Simulation summary

Q: What does GGA-PBEsol give for a sheet of ScSbSeTe2 (-2.4% biaxial strain in its plane)?
A: The E(ε) − E(0) is 9.722 meV per atom and the average in-plane stress σ2D (+ tensile, − compressive) is -2.261 N/m.

Q: What does GFN1-xTB (tight binding) give for GeSi5 (P3m1) (+2.25% biaxial strain in the (0001) plane)?
A: The E(ε) − E(0) is 11.59 meV per atom and the average of the two in-plane principal stresses (tension taken as positive) is 3.536 GPa.

Task: estimate the rigid-ion Morse (force field) result for MgZn4O5 (P3m1) (+1% biaxial strain in the (0001) plane).
Answer: E(ε) − E(0) 1.198 meV per atom and average of the two in-plane principal stresses (tension taken as positive) 1.591 GPa

Task: estimate the SevenNet-l3i5 (machine-learned potential) result for Pd2Ni2GeSi3 (Pm) (under biaxial strain of +0.5% in the (001) plane).
Answer: E(ε) − E(0) 0.261 meV per atom and average of the two in-plane principal stresses (tension taken as positive) 0.613 GPa

Task: estimate the PBE+D3(BJ) result for SnSSe (Cm) (under biaxial strain of -1.6% in the (001) plane).
Answer: E(ε) − E(0) 5.243 meV per atom and average of the two in-plane principal stresses (tension taken as positive) -2.209 GPa

Task: estimate the GGA-PBE result for a two-dimensional (2D) nanosheet of GeSe (under an in-plane biaxial strain of +3%).
Answer: E(ε) − E(0) 9.949 meV per atom and average in-plane stress σ2D (+ tensile, − compressive) 1.279 N/m

Task: estimate the rigid-ion Morse (force field) result for MgZn3O4 (R3m) (-3% uniaxial strain along [1-100]).
Answer: E(ε) − E(0) 2.818 meV per atom and uniaxial stress (+ tensile, − compressive) -2.304 GPa

Task: estimate the GGA-PBE result for ZrTiGe4O12 (C2) (under +3.6% shear between [001] and [010]).
Answer: E(ε) − E(0) 2.458 meV per atom and shearing stress (τ) 1.569 GPa

Task: estimate the SevenNet-0 (machine-learned potential) result for CsSnClI2 (Pmmm) (+1% biaxial strain in the (001) plane).
Answer: E(ε) − E(0) 0.710 meV per atom and average of the two in-plane principal stresses (tension taken as positive) 0.252 GPa

Task: estimate the GGA-PBE result for AgAsO3 (C2/c) (under +1.8% shear between [100] and [010]).
Answer: E(ε) − E(0) 0.097 meV per atom and shearing stress (τ) 0.131 GPa

Task: estimate the DFT-LDA result for HfGeO4 (Cmmm) (under biaxial strain of +1.5% in the (001) plane).
Answer: E(ε) − E(0) 5.921 meV per atom and average of the two in-plane principal stresses (tension taken as positive) 6.135 GPa

Task: estimate the GGA-PBEsol result for In2Al4NP5 (Cm) ([100] axis strained uniaxially by -0.75%).
Answer: E(ε) − E(0) 0.399 meV per atom and uniaxial stress (+ tensile, − compressive) -0.844 GPa